First-principles data

We ran r²SCAN+rVV10//rev-vdW-DF2 on the reaction Rh(acac)(cod)* + O* → Rh(cod)* + CH3C(O)2CHC(CH3)O* on Rh(211) (acac: acetylacetonate, cod: 1,5-cyclooctadiene) (remark: the same calculation in rev-vdW-DF2 missed its lab check; a lower path, on which other bonds change too, may exist; only an estimate, as no saddle converged; the slab's lower magnetic state isn't used) and found that its activation energy relative to the separately adsorbed reactants is 1.73 eV.
When the reaction Si-O + H2 → Si-H + H-O of one molecule with one Si-O bond in Si<sub>30</sub>C<sub>10</sub>O<sub>55</sub>H<sub>30</sub> model of organosilicate glass (SiCOH) with a methyl-to-silicon ratio of 1:3 (at one 1.61 Å bond picked as typical, with the attacked Si bonded to 4 O, and the leaving O to 2 Si at an angle of 142° to the bond) is calculated with r²SCAN on r²SCAN+rVV10 geometries (remark: barely checked against measurements; the glass is a bond-switching model; probably about 0.2 eV too low, to judge by coupled cluster on molecules), the E<sub>TS</sub> (vs. free gas + empty glass) is 2.69 eV and the barrier height from the molecule's lowest-energy configuration adjacent to the bond is 2.72 eV.
We ran HSE06 on r²SCAN geometries on a Zn atom (bonded to 3 O; to 4 O without the defect; 1.65 Å from the defect) at an O vacancy (charge 0; the missing O was bonded to 2 In and 2 Zn; nearest metals Zn at 1.7 Å, In at 1.8 Å, In at 2.5 Å, Zn at 2.6 Å and Zn at 3.5 Å) in amorphous 1:1:2 indium-gallium-zinc oxide (remark: such values missed their lab check; a learned potential made the glass) and found that its nuclear quadrupole coupling constant C_Q of ⁶⁷Zn is -16.5 MHz.
We ran PBEsol on r²SCAN geometries on Cr on Ru's site at the top of the slip by [001] on (110) in ruthenium aluminide (#221) (remark: not checked against measurements; the straight path's top, though a path that relaxes sideways is lower) and found that its E<sub>seg</sub> at the site nearest the fault plane, negative for binding is -0.072 eV and its minimum segregation energy among sites near the fault, negative if attractive is -0.053 eV.